DFT results

monoclinic Fe<sub>3</sub>Rh<sub>2</sub>PtNi<sub>2</sub> [Cm] by HSEsol → magnetization M 1.74 Bohr magnetons per atom
Au3Ni5 [I-4m2] by TM → magnetization M 0.31 Bohr magnetons per atom
hexagonal DyFe3B2 [P6/mmm] by OFR2 → magnetization M 1.33 Bohr magnetons per atom
monoclinic Cu<sub>2</sub>Nb<sub>2</sub>O<sub>7</sub> [C2/m] by PBEsol → magnetization M 0.18 Bohr magnetons per atom
monoclinic Sn<sub>2</sub>MnSe<sub>3</sub>S<sub>3</sub> [Cm], (001) plane strained biaxially by +1% by rVV10 → magnetization M 0.33 Bohr magnetons per atom
Co2Cu2Al3 [I4mm] by optB88-vdW → magnetization M 0.06 Bohr magnetons per atom
Ca2HfFeO6 [Fm-3m] by LDA → magnetization M 0.20 Bohr magnetons per atom
tetragonal Fe<sub>5</sub>Co<sub>4</sub>Pt [P4/mmm], +2.4% uniaxial strain parallel to [001] by LDA → magnetization M 2.05 Bohr magnetons per atom
MnAl [Pm-3m], +2.4% biaxial strain in the (001) plane, other dimensions held by r2SCAN → magnetization M 1.66 Bohr magnetons per atom
cubic barium vanadium trisulfide [Pm-3m], under an applied pressure of 6 GPa by PBEsol (remark: doubtful) → magnetization M 0.06 Bohr magnetons per atom
monoclinic Zn<sub>2</sub>CrO<sub>4</sub> [C2/c], using the Zn<sub>2</sub>WO<sub>4</sub> cell parameters by N12 → magnetization M 0.29 Bohr magnetons per atom
tetragonal Cu<sub>2</sub>MnSiSe<sub>4</sub> [I-42m] by optB86b-vdW → magnetization M 0.63 Bohr magnetons per atom